[RPBE//r2SCAN+rVV10] (2×1) Si(100) with Cl on every dimer atom, one each, etch step (*Ge)2(*GeCl)SiCl + Cl2(g) → (*Ge)2SiCl2 + *GeCl2 (Cl2 breaking the Si-Ge dimer bond; Ge in place of three of the site's Si neighbours), 1.18 nm² cell (remark: not checked against measurements): adsorption energy before reaction (negative if bound) = 0.12 eV, reaction energy from the separated reactants to the product = 0.19 eV, lowest reaction energy found among the sites, separated reactants to product = 0.01 eV
[HSE06-D3(BJ)//r2SCAN+rVV10] SiO2 (amorphous, free surface OH: 1.4 nm⁻²), etch step (*O)3Si(OH) + HF(g) → (*O)3SiF + H2O(g) (HF replacing OH), at the Si that starts bonded to O at 1.62, O at 1.64, O at 1.64 and O at 1.66 Å, whose 1.62 Å bond breaks, 1.45 nm² cell (remark: not checked against measurements; one patch of a glass that a learned potential made; one site of one small amorphous model; the surface is metastable, as it has a lower form): reactant adsorption energy (negative if bound) = -0.37 eV